[evGW0 from r2SCAN] CaY2S4 [Pnma]: least direct gap by evGW0 = 3.55 eV